Formula, System, Method, Remark, Result
hydroxylated α-Al2O3(0001) slab with a terminal OH density of 5.1 nm⁻² and a bridging OH density of 5.1 nm⁻², "etch step *Al + *OH + HBr(g) → *Al-Br + H2O(g) (HBr turning OH into H2O), periodic slab with a lateral area of 1.37 nm²", r2SCAN+rVV10, not checked against measurements; a barrierless path may exist; a better way to the gas may need less; a higher saddle may lie on the way; other bonds change too; the saddle covers only a later part of the step, "overall barrier height (greatest energy of any state above any preceding one, desorption steps included) 1.04 eV"
hydroxylated β-Ga2O3(010) with a terminal-OH coverage of 5.8 per nm² and a bridging-OH coverage of 5.8 per nm², "reaction O-Sn(iPr)(NMe2)2* + H2O → O-Sn(iPr)(NMe2)(OH)* + HNMe2 (co-reactant's ligand exchange; following O-H* + Sn(iPr)(NMe2)3 → O-Sn(iPr)(NMe2)2* + HNMe2; the grafted Sn is bonded to one O and two OH of the surface), 1.37 nm² slab cell", RPBE//r2SCAN+rVV10, "r2SCAN+rVV10 missed its lab check on barriers; a barrierless path may exist; a higher saddle may lie on the way; other bonds change too; the barrier may be largely the molecule's release from another site; the path ends above the lowest product, and the step's own rise may be far lower; the reference surface relaxed to a lower form", overall kinetic barrier for reaction and desorption (largest cumulative climb between any state and a later one) 0.06 eV
H/Si(110) at a coverage of one H on every top-layer Si atom, "etch step (*Si)(*SiH)2Si• + Cl2(g) → (*Si)(*SiH)2SiCl + Cl(g) (the dangling bond taking Cl from Cl2), periodic slab with a lateral area of 1.25 nm²", rev-vdW-DF2//r2SCAN+rVV10, r2SCAN+rVV10 missed its lab check on barriers; no saddle was found; other bonds change too; semilocal DFT tends to lower or remove radicals' barriers; the barrier from the intact adsorbed state is unknown, "overall barrier height (greatest energy of any state above any preceding one, desorption steps included) 1.75 eV"
α-cristobalite SiO2(101) with 4.9 single silanols per nm², "reaction O-Zr(C5H5)(NMe2)2* + H2 → O-ZrH(C5H5)(NMe2)* + HNMe2 (co-reactant's ligand exchange; following O-H* + ZrCp(NMe2)3 → O-Zr(C5H5)(NMe2)2* + HNMe2; the grafted Zr is bonded to one O of the surface), 1.63 nm² cell", RPBE//r2SCAN+rVV10, r2SCAN+rVV10 missed its lab check on barriers; includes a rearrangement after desorption, "overall kinetic barrier (largest E_later − E_earlier over all pairs of states, counting desorption) 1.36 eV"